At the r2SCAN meta-GGA level, Pd3Te2 (Ibam) shows a reflectivity (450 nm) of 48 %, a reflectivity (550 nm) of 54 %, a reflectivity (633 nm) of 59 % and a reflectivity (650 nm) of 60 %. At the r2SCAN meta-GGA level, Ca3Rh4Ge4 (Immm) shows a reflectivity (450 nm) of 54 %, a reflectivity (550 nm) of 56 %, a reflectivity (633 nm) of 58 % and a reflectivity (650 nm) of 58 %. According to r2SCAN meta-GGA, MgFe4Rh5 (P4/mmm) has a reflectivity (450 nm) of 60 %, a reflectivity (550 nm) of 59 %, a reflectivity (633 nm) of 58 % and a reflectivity (650 nm) of 58 %. At the r2SCAN meta-GGA level, ordered Hf2.5Zr0.5C2 (C2/m) shows a reflectivity (450 nm) of 38 %, a reflectivity (550 nm) of 42 %, a reflectivity (633 nm) of 48 % and a reflectivity (650 nm) of 49 %. At the r2SCAN meta-GGA level, YPt6Cu (P4/mmm) shows a reflectivity (450 nm) of 61 %, a reflectivity (550 nm) of 58 %, a reflectivity (633 nm) of 58 % and a reflectivity (650 nm) of 58 %. At the r2SCAN meta-GGA level, MgZrNiCu (F-43m) shows a reflectivity (450 nm) of 48 %, a reflectivity (550 nm) of 49 %, a reflectivity (633 nm) of 48 % and a reflectivity (650 nm) of 46 %. At the r2SCAN meta-GGA level, Ti5C4O (C2/m) shows a reflectivity (450 nm) of 42 %, a reflectivity (550 nm) of 39 %, a reflectivity (633 nm) of 36 % and a reflectivity (650 nm) of 36 %. At the r2SCAN meta-GGA level, La4CoRu (P21/c) shows a reflectivity (450 nm) of 53 %, a reflectivity (550 nm) of 55 %, a reflectivity (633 nm) of 58 % and a reflectivity (650 nm) of 58 %. At the r2SCAN meta-GGA level, Ba3Si4 (Immm) shows a reflectivity (450 nm) of 37 %, a reflectivity (550 nm) of 34 %, a reflectivity (633 nm) of 31 % and a reflectivity (650 nm) of 31 %. At the r2SCAN meta-GGA level, YMnCo4 (F-43m) shows a reflectivity (450 nm) of 57 %, a reflectivity (550 nm) of 61 %, a reflectivity (633 nm) of 62 % and a reflectivity (650 nm) of 62 %. At the r2SCAN meta-GGA level, ThHg3 (P63/mmc) shows a reflectivity (450 nm) of 42 %, a reflectivity (550 nm) of 61 %, a reflectivity (633 nm) of 69 % and a reflectivity (650 nm) of 70 %. At the r2SCAN+rVV10 level, BiAs3 (R-3m) shows a reflectivity (450 nm) of 51 %, a reflectivity (550 nm) of 50 %, a reflectivity (633 nm) of 50 % and a reflectivity (650 nm) of 50 %. According to r2SCAN meta-GGA, Y5Cu2Te (I4/mcm) has a reflectivity (450 nm) of 40 %, a reflectivity (550 nm) of 50 %, a reflectivity (633 nm) of 49 % and a reflectivity (650 nm) of 50 %. At the r2SCAN meta-GGA level, Ba2Zn3In5 (P-4m2) shows a reflectivity (450 nm) of 60 %, a reflectivity (550 nm) of 58 %, a reflectivity (633 nm) of 60 % and a reflectivity (650 nm) of 61 %. At the r2SCAN meta-GGA level, BaCaPt2As2 (P-3m1) shows a reflectivity (450 nm) of 35 %, a reflectivity (550 nm) of 42 %, a reflectivity (633 nm) of 58 % and a reflectivity (650 nm) of 59 %. At the r2SCAN meta-GGA level, CaPd2Al10 (Cmcm) shows a reflectivity (450 nm) of 70 %, a reflectivity (550 nm) of 68 %, a reflectivity (633 nm) of 71 % and a reflectivity (650 nm) of 71 %. At the r2SCAN+rVV10 level, Y2Bi (I4/mmm) shows a reflectivity (450 nm) of 41 %, a reflectivity (550 nm) of 35 %, a reflectivity (633 nm) of 35 % and a reflectivity (650 nm) of 35 %. According to r2SCAN meta-GGA, Fe4NiPt4 (I4/mmm) has a reflectivity (450 nm) of 61 %, a reflectivity (550 nm) of 61 %, a reflectivity (633 nm) of 60 % and a reflectivity (650 nm) of 60 %. At the r2SCAN meta-GGA level, YPt2Al (P63/mmc) shows a reflectivity (450 nm) of 44 %, a reflectivity (550 nm) of 48 %, a reflectivity (633 nm) of 57 % and a reflectivity (650 nm) of 59 %. According to r2SCAN meta-GGA, Y6Ag5Ga (Cmmm) has a reflectivity (450 nm) of 35 %, a reflectivity (550 nm) of 44 %, a reflectivity (633 nm) of 48 % and a reflectivity (650 nm) of 49 %. According to r2SCAN meta-GGA, Y2CuZn16 (R3m) has a reflectivity (450 nm) of 63 %, a reflectivity (550 nm) of 55 %, a reflectivity (633 nm) of 55 % and a reflectivity (650 nm) of 56 %. At the r2SCAN meta-GGA level, MgRh2Ga (Fm-3m) shows a reflectivity (450 nm) of 44 %, a reflectivity (550 nm) of 49 %, a reflectivity (633 nm) of 51 % and a reflectivity (650 nm) of 52 %. At the r2SCAN meta-GGA level, YHf2Ir3 (P4/mmm) shows a reflectivity (450 nm) of 41 %, a reflectivity (550 nm) of 48 %, a reflectivity (633 nm) of 55 % and a reflectivity (650 nm) of 56 %. According to r2SCAN+rVV10, CsRbTlBi (Imm2) has a reflectivity (450 nm) of 34 %, a reflectivity (550 nm) of 30 %, a reflectivity (633 nm) of 27 % and a reflectivity (650 nm) of 27 %.